First-principles data

r2SCAN predicts that an Al atom (bonded to 3 O at 1.79 to 1.91 Å and 2 Mo at 2.66 to 2.97 Å; 2.3 Å into the amorphous Al2O3 from the electrode's outer plane) in a stack of Mo/a-Al$_2$O$_3$/Mo junction with (110)-oriented electrodes (remark: one small model of the interface; the stack has a lower, rebuilt form) has a Bader charge of Al (ground state) of 1.89 e and a gain of electrons on the atom with a core hole (in the bands within about 1 eV of the Fermi level) of 0.05.

r2SCAN gives a complex of C on the O site and Hf on the Al site (CO–HfAl) in sapphire (Al$_2$O$_3$) (charge -1, atom: Al with 1 C at 1.85 Å and 5 O at 1.88 to 2.07 Å, 1.9 Å from the defect) a Bader charge of Al (ground state) of 2.46 e and a change in the Bader charge of Al (from the perfect crystal) of -0.05 e.